Calculated properties

At the DFT (PBEsol) level, Ni2AgSn (P6_3/mmc) (in the unit cell of Ni2InSn) shows a calculated band gap of 0.00 eV.
At the SOGGA11 level, Sc3FeO (Pm-3m) ((111) in-plane biaxial strain of -0.5%) shows a calculated band gap of 0.00 eV.